Simulation summary

## V4AlGa5 [P1]
DFT (LDA) results
remark: doubtful: it includes the strain energy of another functional's geometry
energy of mixing from V2Al3 and V2Ga3 in the C2/m structure: -5.416 meV/atom